C10H12N6O4S2 in P-1
functional: r2SCAN+rVV10
nearest-neighbour C–S distance: 1.73 Å

KTlMgBr₄ in P2₁/m, monoclinic
functional: r2SCAN+rVV10
energy separation between the two highest valence bands: 0.00 eV